- BaMg5As4 (P-3m1, no. 164): r²SCAN average ħω_LO 27 meV